Calculations on Fe1 O6 Pb2 Sb1 (C2/m) with DFT-r2SCAN yield a density of 8.98 g/cm³, an energy above competing phases of 58 meV/atom and a cohesive energy of 4.45 eV/atom.